DFT results

formula  system  theory  remark  energy change on moving the solute from a substitutional site in bulk Rh to the most stable segregation site [eV]
Cl in the symmetric tilt Σ3(112)/[1-10] GB of fcc Rh  0.71 nm² per solute atom  RPBE  the same calculation in r2SCAN missed its lab check  -1.04